Computed values

With RPBE, we obtain for Al4ZrBaGe4 in P2/m (remark: doubtful: the k-mesh, or the interpolation on it, may be too coarse) a density of states within about 0.4 eV of the Fermi level of 0.379 states/eV per atom. Calculations on Ir3Te4Se4 in P-1 with PBEsol yield a density of states within about 0.4 eV of the Fermi level of 0.343 states/eV per atom. Calculations on the neutral Ge self-interstitial in SnSi4C3Ge2 in Cm (30-atom cell) with AM05 yield a density of states within about 0.4 eV of the Fermi level of 0.193 states/eV per atom. Calculations on Nb in Im-3m with PBEsol yield a density of states within about 0.4 eV of the Fermi level of 1.357 states/eV per atom. Calculations on neutral antisite Cu on the S sublattice in lautite (CuAsS) (24-atom cell) with optB88-vdW yield a density of states within about 0.4 eV of the Fermi level of 0.159 states/eV per atom. Calculations on Sc on the Ti site (site 3 of 3) in PtTi3Si4 in Pm (1 in 12) with LDA yield a density of states within about 0.4 eV of the Fermi level of 0.597 states/eV per atom. Calculations on NbTiSiGe in Cm with PBE yield a density of states within about 0.4 eV of the Fermi level of 0.499 states/eV per atom. With PBEsol, we obtain for P on the Ge site in CGeSi6 in P3m1 (1 in 4) a density of states within about 0.4 eV of the Fermi level of 0.142 states/eV per atom. Calculations on Heusler Zn2AgAu with revTPSS yield a density of states within about 0.4 eV of the Fermi level of 0.251 states/eV per atom. With r2SCAN+rVV10, we obtain for WAs in P63mc a density of states within about 0.4 eV of the Fermi level of 0.924 states/eV per atom. With LDA, we obtain for Si on the Bi site in In2GaP2Bi in P3m1 (1 in 4) a density of states within about 0.4 eV of the Fermi level of 0.114 states/eV per atom. With GFN1-xTB (tight binding), we obtain for Si2CGe in Pmn21 a density of states within about 0.4 eV of the Fermi level of 0.063 states/eV per atom. With GFN1-xTB (tight binding), we obtain for CSi3 in C2/m a density of states within about 0.4 eV of the Fermi level of 0.138 states/eV per atom. With PBE, we obtain for Sn5Ge3 in P-43m a density of states within about 0.4 eV of the Fermi level of 0.105 states/eV per atom and an energy of mixing from Ge and Sn in the Fd-3m structure of 38.48 meV/atom. Calculations on Ge on the In site in L12 InAg3 (1 in 8) with PBEsol (remark: doubtful) yield a density of states within about 0.4 eV of the Fermi level of 0.325 states/eV per atom. Calculations on a neutral vacant As site in Mg3Li2As2S in P4/mmm (32-atom cell) with RPBE yield a density of states within about 0.4 eV of the Fermi level of 0.158 states/eV per atom. With LDA, we obtain for Mo3W2NbC6 in P3m1 a density of states within about 0.4 eV of the Fermi level of 0.291 states/eV per atom. With PBE+D3(BJ), we obtain for VMo3S6Te2 in P3m1 a density of states within about 0.4 eV of the Fermi level of 0.237 states/eV per atom, a spin polarisation near the Fermi level of -17.84 % and a largest spin moment on one atom of 0.709 μB. Calculations on CuVSSe in Pmm2 with PW91 yield a density of states within about 0.4 eV of the Fermi level of 0.460 states/eV per atom, a spin polarisation near the Fermi level of 87.08 % and a largest spin moment on one atom of 1.856 μB. Calculations on O on the B site in AlB2-type MoB2 (1 in 16) with optB88-vdW yield a density of states within about 0.4 eV of the Fermi level of 0.466 states/eV per atom. With optB88-vdW, we obtain for a neutral vacant Ti site (next to 2 C and 4 N) in Ti2CN in Pmmn (32-atom cell) a density of states within about 0.4 eV of the Fermi level of 0.225 states/eV per atom. With LDA, we obtain for a neutral vacant Y site in YCI in C2/m (24-atom cell) a density of states within about 0.4 eV of the Fermi level of 0.223 states/eV per atom. With LDA, we obtain for Co2LaGe in R-3m a density of states within about 0.4 eV of the Fermi level of 0.962 states/eV per atom. Calculations on Rh substituting for Ir in TiIrO4 in Cmmm (1 in 4) with vdW-DF-cx yield a density of states within about 0.4 eV of the Fermi level of 0.357 states/eV per atom.